Calculated properties

tetragonal Pd2SrSi2 (space group P4/nmm, no. 129), (0 0 1) slab / PET-MAD, on structures that it relaxed and DFT didn't (remark: on the second side of (001), nearest to Pd) / energy barrier for dissociating gaseous H2 on the surface from a machine learning force field (MLFF), with structures optimised by the same model 0.14 eV / transition-state energy for H2 dissociation (MLIP energies and geometries) 0.14 eV / dissociative adsorption energy of H2 with fragments on neighboring sites, relaxed and evaluated with a machine-learned potential -0.49 eV